Computed values

Compound & Symmetry & Case & Theory & Remark & Workfunction [eV] \\
\hline
Ti3Nb2C4 & C2/m & (001) surface, 13.1 Å film & HISS & - & 3.39 \\
ZrTaCoSi2 & I-4m2 & (100) surface, 5.7 Å film & HSE & doubtful & 4.00 \\
Ta2AuAl & No. 123 & (110) surface, film thickness 8.1 Å & r2SCAN+rVV10 & - & 4.12 \\
Sr6Zn5Al & No. 65 & (010) surface, film thickness 16.2 Å & r²SCAN & - & 2.76 \\
ZrAg5 & No. 12 & (100) surface, film thickness 13.1 Å & SCAN+rVV10 & - & 4.50 \\
MoAl & - & (100) film, approx. thickness 8 Å, Ti instead of the outermost Al & vdW-DF-cx & - & 3.53 \\
Sr3Mg2Al4 & No. 12 & (010) surface, film thickness 4.8 Å & GGA-PBEsol & - & 2.49 \\
NbGe & - & (001) film, about 10 Å thick, with Ti for the outermost Nb & GGA-PBEsol & - & 4.03 \\